Computed values

Task: estimate the DFT-PBE result for PdNiGe (space group P4/nmm).
Answer: unit-cell edge length a 3.640 Å and lattice constant c 6.298 Å
Experiment gives it a = 3.595, c = 6.272 Å (PbFCl type, X-ray diffraction).

Task: estimate the DFT-r2SCAN result for rhombohedral CsGeCl3 (space group R3m).
Answer: unit-cell edge length a 7.672 Å, lattice constant c 9.452 Å, ρ 3.225 g cm⁻³, mean nearest-neighbor separation 2.669 Å and min. internuclear distance 2.375 Å
In the lab, CsGeCl3 (hexagonal) shows a density of 3.15 g/cm³ (298 K).